[r²SCAN] VNb₃Lu₄O₁₆ [C2, monoclinic]: calculated density = 7.55 g/cc, energy relative to the most stable decomposition products = 13 meV/atom, cohesion energy = 6.98 eV/atom
[r2SCAN+rVV10] PdNa₂Br₄ [C2/m, monoclinic]: calculated density = 4.11 g/cc, energy relative to the most stable decomposition products = 35 meV/atom, cohesion energy = 2.97 eV/atom
[r2SCAN+D4] AlPCl8 [F-43m]: calculated density = 1.97 g/cc
[r²SCAN] Hg₅Sr [P6/mmm, hexagonal]: calculated density = 10.95 g/cc, energy relative to the most stable decomposition products = 105 meV/atom, cohesion energy = 0.91 eV/atom, D(EF) = 0.42 per eV per atom
[r2SCAN+rVV10] HgLiKS₂ [I-4m2, tetragonal]: calculated density = 4.54 g/cc, energy relative to the most stable decomposition products = 19 meV/atom, cohesion energy = 2.89 eV/atom
[GGA-PBE] Pd₃SrB [Pm-3m, cubic]: calculated density = 8.21 g/cc, energy relative to the most stable decomposition products = 94 meV/atom, cohesion energy = 4.25 eV/atom, D(EF) = 0.85 per eV per atom
[r²SCAN] K2NiF4-type MgRb₂F₄: calculated density = 3.98 g/cc, energy relative to the most stable decomposition products = -9 meV/atom, cohesion energy = 4.33 eV/atom
[r²SCAN] Ti₃B₄H [R-3m, rhombohedral]: calculated density = 4.45 g/cc, energy relative to the most stable decomposition products = 25 meV/atom, cohesion energy = 6.07 eV/atom, D(EF) = 0.49 per eV per atom
[r2SCAN+rVV10] KB2F7 [C2]: calculated density = 2.39 g/cc, energy relative to the most stable decomposition products = 21 meV/atom, cohesion energy = 5.13 eV/atom
[r2SCAN+rVV10] BeNaAs [P6₃/mmc, hexagonal]: calculated density = 3.21 g/cc, energy relative to the most stable decomposition products = -115 meV/atom, cohesion energy = 3.22 eV/atom; vs observed: density = 3.16 g/cm³ (Ni2In type, directly measured density)
[r²SCAN] SnFe₃Ti₂ [P-3m1, trigonal], without spin polarization: calculated density = 8.01 g/cc, cohesion energy = 4.56 eV/atom
[r²SCAN] In₄HgPd₅ [R-3m, rhombohedral]: calculated density = 11.34 g/cc, energy relative to the most stable decomposition products = 23 meV/atom, cohesion energy = 3.56 eV/atom, D(EF) = 0.32 per eV per atom
[rev-vdW-DF2] SnGeI₄ [Pmm2, orthorhombic]: calculated density = 4.97 g/cc, energy relative to the most stable decomposition products = 47 meV/atom
[optB86b-vdW] BiSCl [Pnma, orthorhombic]: calculated density = 5.71 g/cc, energy relative to the most stable decomposition products = 6 meV/atom; vs observed: density = 6.04 g/cm³ (298 K, X-ray)
[GGA-PBE] KTe [P6₃/mmc, hexagonal]: calculated density = 3.21 g/cc, energy relative to the most stable decomposition products = -7 meV/atom, cohesion energy = 2.49 eV/atom
[r²SCAN] NbAgK₂O₄ [Amm2, orthorhombic]: calculated density = 4.41 g/cc, energy relative to the most stable decomposition products = 27 meV/atom, cohesion energy = 4.86 eV/atom
[r²SCAN] Rb2Sn2O3 [R-3m]: calculated density = 4.65 g/cc, energy relative to the most stable decomposition products = -65 meV/atom, cohesion energy = 3.93 eV/atom
[r2SCAN+rVV10] MgCs₄Ge₃Cl₁₂ [R3m, rhombohedral]: calculated density = 3.44 g/cc, energy relative to the most stable decomposition products = 19 meV/atom, cohesion energy = 3.41 eV/atom
[r²SCAN] RbUO3Cl [P21/m]: calculated density = 5.30 g/cc, energy relative to the most stable decomposition products = -27 meV/atom, cohesion energy = 5.60 eV/atom
[r²SCAN] TaH2 [Fm-3m], no spin: calculated density = 13.26 g/cc, D(EF) = 0.346 per eV per atom
[r2SCAN+rVV10] U₅K₈Cs₂O₂₀ [P-1, triclinic], without spin polarization: calculated density = 5.48 g/cc, cohesion energy = 5.60 eV/atom
[r²SCAN] MoZrGe [P4/nmm, tetragonal]: calculated density = 8.15 g/cc, cohesion energy = 5.65 eV/atom, D(EF) = 0.643 per eV per atom
[r2SCAN+rVV10] SnNa₂Se₃ [P2₁/c, monoclinic]: calculated density = 4.07 g/cc, energy relative to the most stable decomposition products = 28 meV/atom, cohesion energy = 3.23 eV/atom; vs observed: SnNa2Se3 (monoclinic): density = 3.92 g/cm³ (experimental density)
[r²SCAN] PtRbP [P2₁3, cubic]: calculated density = 7.31 g/cc, energy relative to the most stable decomposition products = 41 meV/atom, cohesion energy = 3.95 eV/atom, D(EF) = 0.20 per eV per atom